First-principles data

Crystal & Space group & Method & Result \\
\hline
cesium cobalt oxide Cs$_4$CoO$_4$ & I$\bar{4}$2m & r2SCAN+U+rVV10 & energy above the convex hull 116 meV atom⁻¹; calculated density 4.15 g/cc \\
Cs$_6$Ag$_2$Br$_3$Cl & C2/m & r2SCAN+rVV10 & energy above the convex hull 116 meV atom⁻¹; cohesive energy E$_c$ 2.70 eV atom⁻¹; calculated density 3.75 g/cc \\